Computed values

compound; case; theory; remark; reactive adsorption energy from the gas (negative if exothermic) [eV]
SiH3(NiPr2) adsorbed on bare Si(100), with buckled dimers (p(2×2)); coverage 0.85 per nm², reacted: split into SiC6H16N (on Si) and H (on Si), 1 Si-H bond opened; ωB97M-V//r2SCAN+rVV10; "the same calculation in r2SCAN+rVV10 missed its lab check; other products may be lower"; -2.91
HNEt2 adsorbed on α-cristobalite SiO2(101) with 4.9 single silanols per nm²; coverage 0.61 per nm², reacted: C4H12N (with H from the surface, unbound); rev-vdW-DF2//r2SCAN+rVV10; "the same calculation in r2SCAN+rVV10 missed its lab check; other products may be lower"; -1.04